DFT results

transition-state theory on optB88-vdW//r²SCAN+rVV10 gives (1-ethyl-1,4-cyclohexadiene)(ethylbenzene)ruthenium adsorbed on a full inhibitor layer of butylphosphonic acid (bound by BuPO3H2 + OH* → PC4H10O3* + H2O; 0.7 per nm²) on methylated a-SiO₂ representing SiOCH, with surface densities of 2.8 nm⁻² for Si-CH₃ and 1.4 nm⁻² for OH (1.45 nm² slab cell, gas phase at 10 Pa) (remark: not checked against measurements; one patch of a glass that a learned potential made; the slab may have a lower form; with estimated vibrations) a lg θeq for molecular adsorption at 250 °C, with no reactions considered of -4.4.
transition-state theory on rev-vdW-DF2//r²SCAN+rVV10 predicts that bis(ethylcyclopentadienyl)ruthenium adsorbed on a full inhibitor layer of pentanenitrile (bound by BuCN → C5H8N* + ½ H2; 2.5 per nm²) on bare Ru(0001) (1.57 nm² cell, gas at 10 Pa) (remark: not checked against measurements; with estimated vibrations) has a lg θeq for molecular adsorption at 250 °C, with no reactions considered of -7.8.